Calculated properties

B2GP-PLYP-D3(BJ)//ωB97X-D3(BJ) run on gas-phase dissociative ionization e⁻ + Co(NMe2)2 → Co(NMe2) + NMe2⁺ (rearranged) + 2 e⁻ (remark: not checked against measurements; a ground state's spin is unsure) finished: thermochemical threshold energy at 0 K = 8.91 eV
ωB97M-V//ωB97X-D3(BJ) run on gas-phase dissociative electron attachment e⁻ + WHEt5 → WHEt4⁻ (rearranged) + C2H5 (remark: not checked against measurements; a ground state's spin is unsure) finished: thermochemical threshold energy at 0 K = 0.72 eV
ωB97M-V//ωB97X-D3(BJ) run on the gas-phase dissociative ionization e⁻ + SbCl2(OtBu) → SbCl(OtBu) + Cl⁺ + 2 e⁻ (remark: not checked against measurements) finished: thermochemical threshold energy at 0 K = 16.48 eV
PBE0-D3(BJ)//ωB97X-D3(BJ) run on the gas-phase dissociative ionization e⁻ + Co(MeCp)(C4H6) → Co(MeCp) + 1,3-C4H6⁺ + 2 e⁻, ligand: butadiene (remark: not checked against measurements) finished: thermochemical threshold energy at 0 K = 11.13 eV
B2GP-PLYP-D3(BJ)//ωB97X-D3(BJ) run on pyridine-loss channel leading to W(CO)5⁻ in gas-phase DEA to W(CO)5·py, py: pyridine (remark: not checked against measurements) finished: thermochemical threshold energy at 0 K = -0.31 eV
r²SCAN-D4//ωB97X-D3(BJ) run on gas-phase ion-pair formation e⁻ + Se(OH)(OtBu) → Se(OH)⁻ + OtBu⁺ (rearranged) + e⁻ (remark: not checked against measurements) finished: thermochemical threshold energy at 0 K = 6.62 eV
CCSD(T)//ωB97X-D3(BJ) run on the gas-phase dissociative ionization e⁻ + AlMe(NMe2)2 → Al(NMe2)2 + CH3⁺ + 2 e⁻ (remark: not checked against measurements) finished: thermochemical threshold energy at 0 K = 13.41 eV
B2GP-PLYP-D3(BJ)//ωB97X-D3(BJ) run on gas-phase dissociative electron attachment e⁻ + TiCl4(thf) → TiCl3(thf)⁻ + Cl, thf: tetrahydrofuran (remark: not checked against measurements) finished: thermochemical threshold energy at 0 K = 1.98 eV
ωB97M-V//ωB97X-D3(BJ) run on gas-phase dissociative electron attachment e⁻ + TiH(vinyl)3 → Ti(vinyl)3⁻ (rearranged) + H (remark: not checked against measurements; unsure, as CCSD(T) disagrees; a ground state's spin is unsure) finished: thermochemical threshold energy at 0 K = 1.75 eV
ωB97M-V//ωB97X-D3(BJ) run on the gas-phase dissociative electron attachment e⁻ + Cr(C6H6)(CO)3 → Cr(CO)3⁻ + C6H6 (remark: not checked against measurements; the double hybrid and the other functionals disagree; a ground state's spin is unsure) finished: thermochemical threshold energy at 0 K = 1.56 eV
PBE0-D3(BJ)//ωB97X-D3(BJ) run on the gas-phase dissociative ionization e⁻ + Y(NMe2)2(OH) → Y(NMe2)2⁺ + OH + 2 e⁻ (remark: not checked against measurements) finished: thermochemical threshold energy at 0 K = 10.34 eV
PBE0-D3(BJ)//ωB97X-D3(BJ) run on gas-phase dissociative electron attachment e⁻ + Si(allyl)Cl3 → Si(allyl)Cl2⁻ + Cl (remark: not checked against measurements) finished: thermochemical threshold energy at 0 K = 2.42 eV
CCSD(T)//ωB97X-D3(BJ) run on gas-phase ion-pair formation e⁻ + InCl3(NHMe2) → InCl2(NHMe2)⁺ + Cl⁻ + e⁻ (remark: not checked against measurements) finished: thermochemical threshold energy at 0 K = 7.32 eV
ωB97M-V//ωB97X-D3(BJ) run on the gas-phase ion-pair formation e⁻ + Mo(vtms)(CO)4 → Mo(vtms)(CO)3⁻ (rearranged) + CO⁺ + e⁻, vtms: vinyltrimethylsilane (remark: not checked against measurements; a structure keeps a stray imaginary mode) finished: thermochemical threshold energy at 0 K = 14.12 eV
r²SCAN-D4//ωB97X-D3(BJ) run on the gas-phase ion-pair formation e⁻ + Se(NH2)(NEt2) → Se(NEt2)⁺ + NH2⁻ + e⁻ (remark: not checked against measurements) finished: thermochemical threshold energy at 0 K = 8.92 eV
r²SCAN-D4//ωB97X-D3(BJ) run on reaction Mn(CF3)(CO)4(g) + e⁻ → Mn(CO)4⁺(g) + CF3(g) + 2e⁻ (remark: not checked against measurements; a ground state's spin is unsure) finished: thermochemical threshold energy at 0 K = 10.51 eV
PBE0-D3(BJ)//ωB97X-D3(BJ) run on gas-phase dissociative electron attachment e⁻ + InCl2(iPr-amd) → InCl(iPr-amd) + Cl⁻, iPr-amd: N,N'-diisopropylacetamidinato (remark: not checked against measurements) finished: thermochemical threshold energy at 0 K = 0.51 eV
ωB97M-V//ωB97X-D3(BJ) run on electron-induced fragmentation of a free TaCl4(NiPr2) molecule into TaCl4 + NiPr2⁺ + 2e⁻ with the ion in a rearranged structure (remark: not checked against measurements) finished: thermochemical threshold energy at 0 K = 7.79 eV
CCSD(T)//ωB97X-D3(BJ) run on the gas-phase dissociative electron attachment e⁻ + S(OH)(OtBu) → S(OH) + OtBu⁻ (remark: not checked against measurements) finished: thermochemical threshold energy at 0 K = 0.98 eV
CCSD(T)//ωB97X-D3(BJ) run on the gas-phase dissociative ionization e⁻ + GaCpCl2 → GaCpCl⁺ + Cl + 2 e⁻ (remark: not checked against measurements) finished: thermochemical threshold energy at 0 K = 10.63 eV
r²SCAN-D4//ωB97X-D3(BJ) run on gas-phase dissociative ionization e⁻ + Nb(O)H(OiPr)2 → Nb(O)H(OiPr)⁺ (rearranged) + OiPr + 2 e⁻ (remark: not checked against measurements; a ground state's spin is unsure) finished: thermochemical threshold energy at 0 K = 12.29 eV
B2GP-PLYP-D3(BJ)//ωB97X-D3(BJ) run on Cl-loss channel forming Mg(NiPr2)⁻ in DEA to gaseous MgCl(NiPr2) (remark: not checked against measurements) finished: thermochemical threshold energy at 0 K = 3.97 eV
ωB97M-V//ωB97X-D3(BJ) run on the gas-phase dissociative ionization e⁻ + Si(NMe2)3 → Si(NMe2)2 + NMe2⁺ (rearranged) + 2 e⁻ (remark: not checked against measurements) finished: thermochemical threshold energy at 0 K = 7.64 eV
CCSD(T)//ωB97X-D3(BJ) run on gas-phase dissociative ionization e⁻ + Mo(NtBu)F → MoF + NtBu⁺ (rearranged) + 2 e⁻ (remark: not checked against measurements; some of this molecule's thresholds have a large triples correction) finished: thermochemical threshold energy at 0 K = 11.30 eV
CCSD(T)//ωB97X-D3(BJ) run on gas-phase dissociative ionization e⁻ + TiF4(NCMe) → TiF3(NCMe) + F⁺ + 2 e⁻, NCMe: acetonitrile (remark: not checked against measurements; some of this molecule's thresholds have a large triples correction) finished: thermochemical threshold energy at 0 K = 22.78 eV
ωB97M-V//ωB97X-D3(BJ) run on the gas-phase dissociative ionization e⁻ + Si(NMe2)3(OEt) → Si(NMe2)2(OEt) + NMe2⁺ (rearranged) + 2 e⁻ (remark: not checked against measurements) finished: thermochemical threshold energy at 0 K = 10.14 eV
r²SCAN-D4//ωB97X-D3(BJ) run on gas-phase dissociative electron attachment e⁻ + TiCl3(hmds) → TiCl2(hmds)⁻ + Cl, hmds: bis(trimethylsilyl)amido (remark: not checked against measurements) finished: thermochemical threshold energy at 0 K = 3.00 eV
r²SCAN-D4//ωB97X-D3(BJ) run on gas-phase dissociative electron attachment e⁻ + Pt(MeCp)HMe2 → PtHMe2 + MeCp⁻ (remark: not checked against measurements) finished: thermochemical threshold energy at 0 K = 1.63 eV
PBE0-D3(BJ)//ωB97X-D3(BJ) run on gas-phase ion-pair formation e⁻ + La(OH)(OEt)2 → La(OH)(OEt)⁺ + OEt⁻ + e⁻ (remark: not checked against measurements) finished: thermochemical threshold energy at 0 K = 7.78 eV
B2GP-PLYP-D3(BJ)//ωB97X-D3(BJ) run on gas-phase dissociative ionization e⁻ + CrCpF → CrCp⁺ + F + 2 e⁻ (remark: not checked against measurements) finished: thermochemical threshold energy at 0 K = 11.91 eV
r²SCAN-D4//ωB97X-D3(BJ) run on the gas-phase dissociative electron attachment e⁻ + BCl2(iPr-amd) → BCl(iPr-amd)⁻ + Cl, iPr-amd: N,N'-diisopropylacetamidinato (remark: not checked against measurements) finished: thermochemical threshold energy at 0 K = 3.90 eV
B2GP-PLYP-D3(BJ)//ωB97X-D3(BJ) run on gas-phase dissociative ionization e⁻ + SbMe2(OSiMe3) → SbMe2⁺ + OSiMe3 + 2 e⁻ (remark: not checked against measurements) finished: thermochemical threshold energy at 0 K = 11.29 eV